We ran DFT (PBEsol) on Co3Ru3Ge2Si (space group P-62m) (remark: doubtful: the cell and its end members may not have kept one structure) and found that its Ru6Ge2Si–Co6Ge2Si mixing energy (P-62m endmembers as reference) is 27.27 meV atom⁻¹.
We ran r2SCAN meta-GGA on BaSrPdAg (space group F-43m) and found that its a-axis lattice constant is 7.783 angstrom.